Calculated properties

formula & space group & case & functional & remark & formation energy [eV] \\
\hline
GeSiN2O & Cm, No. 8 & neutral vacancy on the oxygen sublattice (next to 2 Ge), 30-atom supercell, referenced to the pure elements & PBE & doubtful: it includes the strain energy of another functional's geometry & 2.67 \\
fluorite-type CoSi2 & Fm-3m & neutral Si-on-Co antisite, 24-atom cell, Si-rich & r2SCAN & doubtful: it includes the strain energy of another functional's geometry & 1.07 \\